Simulation summary

1. gas-phase ion-pair formation e⁻ + MoCl3(OiPr) → MoCl3⁻ + OiPr⁺ (rearranged) + e⁻: r2SCAN-D4//ωB97X-D3(BJ) (remark: not checked against measurements) 0 K thermochemical threshold energy 6.87 eV
2. reaction InH2(NH2)(g) + e⁻ → InH2⁺(g) + NH2(g) + 2e⁻: B2GP-PLYP-D3(BJ)//ωB97X-D3(BJ) (remark: not checked against measurements) 0 K thermochemical threshold energy 9.92 eV
3. the gas-phase dissociative electron attachment e⁻ + CoCp(CO)(N2) → Co(CO)(N2)⁻ + Cp: B2GP-PLYP-D3(BJ)//ωB97X-D3(BJ) (remark: not checked against measurements; the double hybrid and the other functionals disagree; a ground state's spin is unsure) 0 K thermochemical threshold energy 3.79 eV
4. gas-phase dissociative electron attachment e⁻ + AsHEt → AsEt⁻ + H: r2SCAN-D4//ωB97X-D3(BJ) (remark: not checked against measurements) 0 K thermochemical threshold energy 2.11 eV
5. the gas-phase dissociative ionization e⁻ + OsOF3 → OsOF2⁺ + F + 2 e⁻: CCSD(T)//ωB97X-D3(BJ) (remark: not checked against measurements; some of this molecule's thresholds have a large triples correction) 0 K thermochemical threshold energy 13.41 eV
6. gas-phase DEA channel Sc(SH)2 + e⁻ → Sc(SH)⁻ + SH: ωB97M-V//ωB97X-D3(BJ) (remark: not checked against measurements) 0 K thermochemical threshold energy 2.72 eV
7. gas-phase dissociative ionization e⁻ + HfCl3(acac) → HfCl2(acac)⁺ + Cl + 2 e⁻, acac: acetylacetonato: r2SCAN-D4//ωB97X-D3(BJ) (remark: not checked against measurements) 0 K thermochemical threshold energy 10.42 eV
8. gas-phase dissociative ionization e⁻ + PMe2(NCO) → PMe2⁺ + NCO + 2 e⁻: r2SCAN-D4//ωB97X-D3(BJ) (remark: not checked against measurements) 0 K thermochemical threshold energy 11.74 eV
9. gas-phase dissociative ionization e⁻ + GeCl2(thf) → GeCl2 + THF⁺ + 2 e⁻, thf: tetrahydrofuran: r2SCAN-D4//ωB97X-D3(BJ) (remark: not checked against measurements) 0 K thermochemical threshold energy 9.73 eV
10. reaction SiH2F(g) + e⁻ → SiH2(g) + F⁻(g): ωB97M-V//ωB97X-D3(BJ) (remark: not checked against measurements) 0 K thermochemical threshold energy 1.92 eV
11. gas-phase dissociative ionization e⁻ + SnMeBr3 → SnMeBr2⁺ + Br + 2 e⁻: r2SCAN-D4//ωB97X-D3(BJ) (remark: not checked against measurements) 0 K thermochemical threshold energy 10.80 eV
12. gas-phase dissociative electron attachment e⁻ + Zr(CH2tBu)Cl3 → Zr(CH2tBu)Cl2 + Cl⁻: PBE0-D3(BJ)//ωB97X-D3(BJ) (remark: not checked against measurements) 0 K thermochemical threshold energy 1.56 eV